First-principles data

Within r2SCAN meta-GGA, hcp Sc (P6₃/mmc) is found to have a Sc root mean square displacement (1D RMSD) at 298 K of 0.091 Å.
cubic ordered Ba₀.₂₅Sr₀.₇₅O (Pm-3m) was studied in r2SCAN meta-GGA, where its V/N equals 18 Å3/atom.